First-principles data

crystal; system; functional; remark; result
Ir(111)-(2×2) with 0.25 ML of O in fcc sites; "O atom (bonded to H and O; donating an H bond to O) of intact adsorbed H2O2, surface concentration Γ = 0.98 nm⁻²"; RPBE ΔSCF on r2SCAN+rVV10 geometries; "not checked against measurements; at best metastable, as a reacted form is lower"; core-level O 1s binding-energy shift (relative to O bonded to H and O in gaseous H2O2, after adding the adsorbate-free surface's work function) -3.78 eV
gaseous Sn(OMe)4; -; PBE0-D3(BJ); -; "Sn-O distance (centre to ligand) 1.945 Å; intrinsic atomic orbital charge on the central Sn 1.86 e; Bader charge on the central Sn 2.47 e"
wurtzite AlN with Sc on 33.3% of the cation sites, with the dopants confined to every second basal plane; stress-free, Al32Sc16N48 cell; HSE; the same calculation in r2SCAN+rVV10 missed its lab check; electromechanical coupling kt² 14.1 %
aqueous conversion of [Cu(C5H7O2)(H2O)] (distorted T-shaped, singlet, ligand bound by 2 carbonyl O) to [Cu(C5H7O2)(H2O)2] (tetrahedral, singlet, ligand bound by 2 carbonyl O); "balanced by liquid water; ligand, in any protonation state: acetylacetonate"; LC-ωPBE-D3(BJ)/SMD//B3LYP-D4 with no outer waters; not checked against measurements; standard Gibbs energy change at 25 °C 16.1 kJ/mol
a-HfO2 slab with 6.7 surface OH per nm²; "HfI4 adsorbed on a full inhibitor layer of acetic acid (bound by AcOH + OH* → C2H3O2* + H2O; 6.7 per nm²), less one molecule per cell,, lateral cell area 1.19 nm², under 10 Pa of gas"; transition-state theory on HSE06-D3(BJ)//r2SCAN+rVV10; "not checked against measurements; one patch of a glass that a learned potential made; with estimated vibrations"; log10 of the equilibrium fractional coverage by the intact molecule, ignoring reactions (250 °C) 0.0
bond scission in a free BCl(PH3) molecule to form BCl and PH3; -; r2SCAN-D4//ωB97X-D3(BJ); "not checked against measurements; a ground state's spin is unsure; the neutral has a lower form"; bond dissociation energy at 0 K 0.09 eV
bare Ru(0001); "reaction Ru(chd)(CO)3 → C9H7O3Ru* + H* (by C-H scission; Ru(chd)(CO)3 = tricarbonyl(1,3-cyclohexadiene)ruthenium) at a full inhibitor layer of butanethiol (bound by BuSH → C4H9S* + ½ H2; 5.7 per nm²), 1.57 nm² cell, gas at 10 Pa"; transition-state theory on optB88-vdW//r2SCAN+rVV10; "not checked against measurements; from a constrained structure, not a true saddle; the final products' energy is unknown; with estimated vibrations"; "log10 of the net rate per site in s⁻¹, ignoring competing reactions (150 °C) -68.0; log10 of the net rate per site in s⁻¹, ignoring competing reactions (250 °C) -55.8; log10 of the net rate per site in s⁻¹, ignoring competing reactions (350 °C) -47.4"
a-Ta2O5 slab with 4.7 surface OH per nm²; "HfCl4 adsorbed on a full inhibitor layer of (dimethylamino)trimethylsilane (bound by SiMe3(NMe2) + H* → SiC3H9* + C2H7N; 3.9 per nm²), lateral cell area 1.27 nm², under 10 Pa of gas"; transition-state theory on HSE06-D3(BJ)//r2SCAN+rVV10; "not checked against measurements; one patch of a glass that a learned potential made; the slab has a lower form; with estimated vibrations"; log10 of the equilibrium fractional coverage by the intact molecule, ignoring reactions (250 °C) -7.9